crystal & space group & system & method & remark & result & measured \\
\hline
CrPt$_{6}$Mn intermetallic & P4/mmm & - & PBEsol & - & density 18.37 g/cm³; mean distance to the nearest neighbour 2.723 Å; lattice constant a 3.868 Å; lattice constant c 7.718 Å; mean distance from the Mn site to its 12 nearest neighbours 2.742 Å & - \\
Lu2NiAl4Si2 & I4/mmm & - & PBEsol & - & density 6.236 g/cm³; mean distance to the nearest neighbour 2.551 Å; lattice constant a 4.022 Å; lattice constant c 18.86 Å; mean distance from the Lu site to its 9 nearest neighbours 2.927 Å & - \\
vanadium trifluoride & Pm$\bar{3}$m & - & PBEsol & - & density 3.174 g/cm³; mean distance to the nearest neighbour 1.918 Å; lattice constant a 3.837 Å; mean distance from the V site to its 6 nearest neighbours 1.918 Å & VF3 (R-3c): density 3.363 g/cm³ (292 K) \\
Sc$_{4}$PAsBi$_{2}$ & Cmmm & P2/m ordering, 62% unlike pairs & r2SCAN & - & density 6.202 g/cm³; mean distance to the nearest neighbour 2.842 Å & - \\
magnesium calcium zinc oxide (MgCa$_{2}$ZnO$_{4}$) & Pmm2 & - & r2SCAN+D3(BJ) & - & density 3.501 g/cm³; mean distance to the nearest neighbour 2.164 Å; lattice constant a 3.770 Å; lattice constant b 4.530 Å; lattice constant c 6.494 Å; mean distance from the Ca site to its 5 nearest neighbours 2.208 Å & - \\
niobium nickel silicide (NbNi$_{2}$Si$_{3}$) & R3m & - & r2SCAN & - & density 5.809 g/cm³; mean distance to the nearest neighbour 2.337 Å; lattice constant a 3.804 Å; lattice constant c 20.16 Å; mean distance from the Nb site to its 10 nearest neighbours 2.667 Å & - \\
titanium selenide (Ti$_{2}$Se) & P6$_{3}$/mmc & - & r2SCAN & - & density 5.513 g/cm³; mean distance to the nearest neighbour 2.592 Å; lattice constant a 3.284 Å; lattice constant c 11.27 Å; mean distance from the Ti site to its 6 nearest neighbours 2.710 Å & - \\
TiCo3 & R-3m & - & r2SCAN & doubtful & density 8.026 g/cm³; mean distance to the nearest neighbour 2.482 Å; lattice constant a 5.072 Å; lattice constant c 18.78 Å; mean distance from the Ti site to its 12 nearest neighbours 2.554 Å & - \\
LuSeCl & Pmmn & - & r2SCAN+D3(BJ) & - & density 5.915 g/cm³; mean distance to the nearest neighbour 2.659 Å; lattice constant a 3.924 Å; lattice constant b 5.515 Å; lattice constant c 7.507 Å; mean distance from the Lu site to its 6 nearest neighbours 2.727 Å & - \\
CO2-III & Cmce & - & HSE06+D3 & - & density 1.606 g/cm³; mean distance to the nearest neighbour 1.162 Å; lattice constant c 6.560 Å; mean distance from the O site to its first shell of neighbours 1.162 Å & CO2 (solid, Pa-3): density 1.56 g/cm³ (solid) \\
Fe$_{3}$Ni intermetallic & Immm & - & PBEsol & - & density 8.492 g/cm³; mean distance to the nearest neighbour 2.415 Å; lattice constant a 2.884 Å; lattice constant b 3.921 Å; lattice constant c 7.825 Å; mean distance from the Ni site to its 14 nearest neighbours 2.594 Å & - \\
TiMo$_{4}$Ru intermetallic & C2/m & - & r2SCAN & - & density 9.601 g/cm³; mean distance to the nearest neighbour 2.681 Å; lattice constant a 9.856 Å; lattice constant b 3.137 Å; lattice constant c 6.289 Å; β of the conventional cell 108.6 ° & - \\
PtCuAl3 & Imm2 & - & r2SCAN & - & density 7.908 g/cm³; mean distance to the nearest neighbour 2.600 Å; lattice constant a 3.108 Å; lattice constant b 3.411 Å; lattice constant c 13.45 Å; mean distance from the Pt site to its 14 nearest neighbours 2.853 Å & - \\
manganese platinum selenide (MnPt$_{2}$Se$_{6}$) & C2/m & opposite spins on successive (001) layers & r2SCAN+rVV10 & - & density 7.558 g/cm³; mean distance to the nearest neighbour 2.498 Å & - \\
strontium vanadium fluoride (SrVF$_{6}$) & Fm$\bar{3}$m & - & r2SCAN & - & density 2.715 g/cm³; mean distance to the nearest neighbour 1.918 Å; lattice constant a 8.517 Å; mean distance from the V site to its 6 nearest neighbours 1.848 Å & - \\
samarium lithium oxide (SmLiO$_{2}$) & R$\bar{3}$m & - & PBEsol & - & density 4.983 g/cm³; mean distance to the nearest neighbour 1.919 Å; lattice constant a 3.558 Å; lattice constant c 17.27 Å; mean distance from the Li site to its 2 nearest neighbours 1.782 Å & SmLiO2 (δ, P21/c): density 6.64 g/cm³ (powder, from unit cell) \\